first-order saddle point along the gas-phase silylation pathway from InF3 + SiH2Cl2 to In(SiHCl2)F2 + HF, singlet path / ωB97X-D3(BJ) / absolute value of the imaginary frequency: 654 1/cm / d(In–Cl) of the additional bond between the reactants: 2.61 angstrom / bond order (Mayer) of the additional In···Cl bonding interaction between the reactants: 0.34 / net charge of the first reactant fragment from Hirshfeld population analysis: -0.13 e
transition state of the gas-phase ligand exchange Pt(CH3)2(cod) + GeH4 → PtH(CH3)(cod) + GeH3CH3, singlet path, step 1 of 2; cod: 1,5-cyclooctadiene / ωB97X-D3(BJ) / absolute value of the imaginary frequency: 75 1/cm / d(Pt–Ge) of the additional bond between the reactants: 2.71 angstrom / bond order (Mayer) of the additional Pt···Ge bonding interaction between the reactants: 0.36 / net charge of the first reactant fragment from Hirshfeld population analysis: 0.03 e
first-order saddle point along the gas-phase silylation pathway from Rh(CH2CHCH2)3 + Si2Cl6 to Rh(CH2CHCH2)2(SiCl3) + SiCl3CH2CHCH2, singlet path / ωB97X-D3(BJ) / absolute value of the imaginary frequency: 116 1/cm / net charge of the first reactant fragment from Hirshfeld population analysis: 0.58 e
gas-phase transition state en route from RuOF4 and H2S to the addition product Ru(OH)(SH)F4, triplet path / ωB97X-D3(BJ) (remark: spin-contaminated) / absolute value of the imaginary frequency: 1656 1/cm / d(O–S) of the additional bond between the reactants: 2.46 angstrom / bond order (Mayer) of the additional O···S bonding interaction between the reactants: 0.16 / net charge of the first reactant fragment from Hirshfeld population analysis: -0.32 e / α minus β electron population on the first reactant's atoms: 2.32
gas-phase protolysis transition state [AlH(CH3)2···CH3CH(CH3)OH]‡ leading to Al(CH3CH(CH3)O)(CH3)2 + H2, singlet path / ωB97X-D3(BJ) / absolute value of the imaginary frequency: 1237 1/cm / d(Al–H) of the additional bond between the reactants: 1.81 angstrom / bond order (Mayer) of the additional Al···H bonding interaction between the reactants: 0.21 / net charge of the first reactant fragment from Hirshfeld population analysis: -0.02 e
the transition state of the gas-phase ligand exchange Co(CH2CHCH2)(CO)3 + TiCl4 → CoCl(CO)3 + Ti(CH2CHCH2)Cl3, singlet path, step 1 of 2 / ωB97X-D3(BJ) / absolute value of the imaginary frequency: 53 1/cm / net charge of the first reactant fragment from Hirshfeld population analysis: -0.03 e
Si(NH2)3(OCH3) + NH3 → Si(NH2)4 + CH3OH protolysis transition state in the gas phase, singlet path / ωB97X-D3(BJ) / absolute value of the imaginary frequency: 944 1/cm / net charge of the first reactant fragment from Hirshfeld population analysis: -0.18 e
SiBr3OH + H2O → SiBr2(OH)2 + HBr protolysis transition state in the gas phase, singlet path / ωB97X-D3(BJ) / absolute value of the imaginary frequency: 158 1/cm / net charge of the first reactant fragment from Hirshfeld population analysis: -0.26 e
first-order saddle point along the gas-phase silylation pathway from VCl4 + SiHCl3 to V(SiCl3)Cl3 + HCl, doublet path / ωB97X-D3(BJ) (remark: spin-contaminated) / absolute value of the imaginary frequency: 653 1/cm / d(V–H) of the additional bond between the reactants: 1.95 angstrom / bond order (Mayer) of the additional V···H bonding interaction between the reactants: 0.16 / net charge of the first reactant fragment from Hirshfeld population analysis: -0.06 e / α minus β electron population on the first reactant's atoms: 1.29
transition state of the gas-phase reaction Ru(C2H5)Cp(CO)2 + Si(OH)3(Si(OH)3) → Ru(Si(OH)3)(C2H5)(CO)2 + Si(OH)3(cyclo[CHCHCHCHCH]), singlet path, step 1 of 2; second reactant: a molecular model of an oxygen vacancy, which is an Si-Si bond; surface modeled: silica / ωB97X-D3(BJ) / absolute value of the imaginary frequency: 143 1/cm / d(Ru–Si) of the additional bond between the reactants: 2.81 angstrom / bond order (Mayer) of the additional Ru···Si bonding interaction between the reactants: 0.30 / net charge of the first reactant fragment from Hirshfeld population analysis: 0.11 e
transition state for the insertion reaction SiF4 + SiHCl → SiHClFSiF3 in the gas phase, singlet path / ωB97X-D3(BJ) / absolute value of the imaginary frequency: 183 1/cm / net charge of the first reactant fragment from Hirshfeld population analysis: -0.14 e
the transition state of the gas-phase oxygen transfer Rh(hfac)(CO) + N2O → RhO(hfac)(CO) + N2, singlet path; hfac: hexafluoroacetylacetonate / ωB97X-D3(BJ) / absolute value of the imaginary frequency: 784 1/cm / d(Rh–N) of the additional bond between the reactants: 2.97 angstrom / bond order (Mayer) of the additional Rh···N bonding interaction between the reactants: 0.15 / net charge of the first reactant fragment from Hirshfeld population analysis: -0.03 e
HfH(CH3O)3 + H2 → HfH2(CH3O)2 + CH3OH protolysis transition state in the gas phase, singlet path / ωB97X-D3(BJ) / absolute value of the imaginary frequency: 1110 1/cm / d(Hf–H) of the additional bond between the reactants: 2.13 angstrom / bond order (Mayer) of the additional Hf···H bonding interaction between the reactants: 0.19 / net charge of the first reactant fragment from Hirshfeld population analysis: 0.03 e
transition state of the gas-phase abstraction Ru(cymene)(chd) + OH → Ru(cyclo[CH2CHCHCHCHCH])(cymene) + H2O, doublet path; chd: 1,3-cyclohexadiene, cymene: p-cymene / ωB97X-D3(BJ) / absolute value of the imaginary frequency: 109 1/cm / net charge of the first reactant fragment from Hirshfeld population analysis: 0.03 e / α minus β electron population on the first reactant's atoms: 0.15
HfI4 + CH3CH2OH → Hf(CH3CH2O)I3 + HI protolysis transition state in the gas phase, singlet path / ωB97X-D3(BJ) / absolute value of the imaginary frequency: 556 1/cm / net charge of the first reactant fragment from Hirshfeld population analysis: -0.01 e
oxidative addition (OA) saddle point of the gas-phase reaction RuCl2(CO)2 + CH3OH → RuH(CH3O)Cl2(CO)2, singlet path / ωB97X-D3(BJ) / absolute value of the imaginary frequency: 941 1/cm / net charge of the first reactant fragment from Hirshfeld population analysis: 0.07 e